Compound; Space group; Theory; Remark; Bulk/shear modulus ratio; Longitudinal acoustic velocity [km s⁻¹]; S-wave velocity VS [km s⁻¹]; Average speed of sound [km s⁻¹]; Debye temperature θD [K]; Lower limit of lattice thermal conductivity [W m⁻¹ K⁻¹]
CrSe4Tl3; I-43m; r2SCAN+rVV10; metallic, and in good metals electrons carry most of the heat; 3.27; 2.39; 1.12; 1.26; 123; 0.28